bare C54-TiSi2(001), reaction MoCp2H2 → C10H11Mo* + H* (by C-H scission, with further changes of bonds; MoCp2H2 = bis(cyclopentadienyl)dihydridomolybdenum), 1.57 nm² cell by r2SCAN+rVV10 (remark: not checked against measurements; other bonds change too; the slab has a lower form) -> reaction energy (from the separated reactants to the adsorbed products) -2.60 eV
a-Ta₂O₅ (4.7 OH/nm²), reaction O-H* + Hf(NMe2)4 → O-Hf(NMe2)3* + HNMe2 (Hf(NMe2)4 = tetrakis(dimethylamido)hafnium) at a full inhibitor layer of acetylacetone (enol) (bound by Hacac + OH* → C5H7O2* + H2O; 3.1 per nm²), 1.27 nm² supercell by HSE06-D3(BJ)//r2SCAN+rVV10 (remark: not checked against measurements; one patch of a glass that a learned potential made; the slab has a lower form) -> reaction energy (from the separated reactants to the adsorbed products) -1.14 eV
reaction between surface-bound AlBr and H that leaves Al and HBr adsorbed on the (111) plane of molybdenum by r2SCAN+rVV10//rev-vdW-DF2 (remark: this method puts whole depositions too far uphill) -> reaction energy (each species adsorbed separately) 2.17 eV
the reaction cyclo[CH(Si)CHCHCHCH]* → (Cp)* + Si* on Co/Si-terminated CoSi(100) by rev-vdW-DF2 (remark: not checked against measurements) -> reaction energy (each species adsorbed separately) 0.05 eV
amorphous HfO2 with 6.7 OH per nm², reaction SiH3Me → SiH2Me* + H* (SiH3Me = methylsilane), 1.19 nm² cell by ωB97M-V//r2SCAN+rVV10 (remark: not checked against measurements; one patch of a glass that a learned potential made; the product is barely a minimum) -> reaction energy (from the separated reactants to the adsorbed products) 0.16 eV
loss of one H atom from adsorbed CH₃C(CH)CH₂ to the Ru(101̄5) surface, leaving CH₂C(CH)CH₂* and H* by RPBE//rev-vdW-DF2 (remark: not checked against measurements) -> reaction energy (each species adsorbed separately) -0.37 eV
clean (111) facet of Cu, reaction SiMe(NMe2)3 → C7H20N3Si* + H* (by C-H scission; SiMe(NMe2)3 = tris(dimethylamino)(methyl)silane), 0.88 nm² supercell by rev-vdW-DF2//r2SCAN+rVV10 (remark: not checked against measurements) -> reaction energy (from the separated reactants to the adsorbed products) -0.19 eV
the reaction EtCpH* → (EtCp)* + H* on Ni-terminated δ-Ni2Si(100) (axes b < a < c), EtCpH: 1-ethylcyclopentadiene by r2SCAN+rVV10//rev-vdW-DF2 (remark: not checked against measurements) -> reaction energy (each species adsorbed separately) 0.22 eV
reaction Rh(CH₂CHCH₂)(CO)₂* + H* → Rh(CO)₂* + CH₃CHCH₂* on the Al/Rh-terminated RhAl(110) surface by r2SCAN+rVV10//rev-vdW-DF2 (remark: this method puts whole depositions too far uphill) -> reaction energy (each species adsorbed separately) -0.12 eV
m-ZrO₂(1̄11) hydroxylated with 4.5 bridging OH nm⁻², reaction O-H* + HfCp(NMe2)3 → O-Hf(NMe2)3* + CpH (HfCp(NMe2)3 = (cyclopentadienyl)tris(dimethylamido)hafnium), 1.33 nm² supercell by r2SCAN+rVV10 (remark: not checked against measurements; other bonds change too) -> reaction energy (from the separated reactants to the adsorbed products) -2.91 eV, reaction energy (from the separated reactants to the separated products) -2.33 eV, desorption energy of the gaseous product 0.58 eV
SiH₃OC(CF₃)(CHC(CF₃)(O))(a) → SiH₂OC(CF₃)(CHC(CF₃)(O))(a) + H(a) on rhodium(211) by r2SCAN+rVV10//rev-vdW-DF2 (remark: not checked against measurements; the slab's lower magnetic state isn't used) -> reaction energy (each species adsorbed separately) -1.90 eV
the reaction dmap* → CH3N(CH3)CH2C(CH3)O* + H* on Ni/Si-terminated NiSi(111), dmap: 1-dimethylamino-2-propoxide by RPBE//rev-vdW-DF2 (remark: not checked against measurements) -> reaction energy (each species adsorbed separately) -0.06 eV
a-TiO₂ (4.1 OH/nm²), reaction [C4H10O3P]H* + HfCl4 → [C4H10O3P]HfCl3* + HCl at a full inhibitor layer of butylphosphonic acid (bound by BuPO3H2 + OH* → PC4H10O3* + H2O; 3.4 per nm²), less one molecule per cell,, 1.46 nm² supercell by r2SCAN+rVV10 (remark: not checked against measurements; one patch of a glass that a learned potential made; the reference layer relaxed to a lower form) -> reaction energy (from the separated reactants to the adsorbed products) -0.74 eV
NH₂_ads + O_ads → NH_ads + OH_ads over PtSi(011) with Si termination (cell axes b < a < c) by RPBE//rev-vdW-DF2 (remark: not checked against measurements; the surface itself rearranges) -> reaction energy (each species adsorbed separately) 0.33 eV
bare W(110), reaction MoCp2H2 → MoH(C5H5)2* + H* (MoCp2H2 = bis(cyclopentadienyl)dihydridomolybdenum), 1.13 nm² cell by optB88-vdW//r2SCAN+rVV10 (remark: not checked against measurements) -> reaction energy (from the separated reactants to the adsorbed products) -4.75 eV
the reaction SiCl2F* → SiClF* + Cl* on Si-terminated CoSi2(111) by optB88-vdW//rev-vdW-DF2 (remark: not checked against measurements) -> reaction energy (each species adsorbed separately) 0.23 eV
reaction Ti(CH3NCH2)(N(CH3)2)* → Ti(N(CH3)2)* + CH3NCH2* on Al-terminated γ-TiAl(110) by rev-vdW-DF2 (remark: this method puts whole depositions too far uphill) -> reaction energy (each species adsorbed separately) 1.08 eV
amorphous SiO2 with 4.1 OH per nm², reaction benzaldehyde → C7H6O* (in which the surface's O-Si bond parts), 1.45 nm² cell by ωB97M-V//r2SCAN+rVV10 (remark: not checked against measurements; one patch of a glass that a learned potential made; the slab has a lower form) -> reaction energy (from the separated reactants to the adsorbed products) -1.48 eV
hydroxylated beta-Ga₂O₃ (010) surface with 5.8 terminal and 5.8 bridging OH groups per square nanometre, reaction O-H* + InMe2(dmp) → O-InMe(dmp)* + CH4 (first ligand exchange; dmp = 3-dimethylaminopropyl), 1.37 nm² surface cell by rev-vdW-DF2//r2SCAN+rVV10 (remark: not checked against measurements; other bonds change too) -> reaction energy (from the separated reactants to the separated products) -1.59 eV, reaction energy (from the separated reactants to the adsorbed products, before desorption) -1.76 eV, desorption energy of the gaseous product 0.17 eV
reaction CH4* → CH3* + H* on Al-terminated θ-CuAl2(001) precovered with 4.1 CH3 per nm², surface cell area 1.46 nm² by r2SCAN+rVV10//rev-vdW-DF2 (remark: not checked against measurements; the surface itself rearranges) -> reaction energy (each species adsorbed separately) 0.12 eV
Si(110), with one F on each top Si atom, etch step (*Si)(*SiF)2SiF + H(g) → (*SiF)2SiHF + *Si• (H• breaking the Si-Si back bond), 1.25 nm² cell by RPBE//r2SCAN+rVV10 (remark: not checked against measurements) -> reaction energy (from the separated reactants to the product) -0.81 eV
reaction CH₃NH* → CH₃* + NH* on Ru/Si-terminated CsCl-type RuSi(110) by r2SCAN+rVV10//rev-vdW-DF2 (remark: not checked against measurements) -> reaction energy (each species adsorbed separately) -0.08 eV
reaction cyclo[C(CF3)CHC(CF3)OSiO]* → SiOC(CF3)(CHC(CF3)(O))* on Ir(211) by rev-vdW-DF2 (remark: not checked against measurements) -> reaction energy (each species adsorbed separately) 0.00 eV
loss of one H atom from adsorbed NH₃ to the Co(0001) surface, leaving NH₂* and H* by optB88-vdW//rev-vdW-DF2 (remark: not checked against measurements) -> reaction energy (each species adsorbed separately) -0.04 eV